Compound & Space group & Method & Remark & Mixing energy relative to NbPt and NbNi in the Pmma structure [meV/atom] \\
\hline
Nb$_4$NiPt$_3$ & Fmm2 & DFT-LDA & doubtful: it includes the strain energy of another functional's geometry & 18.45 \\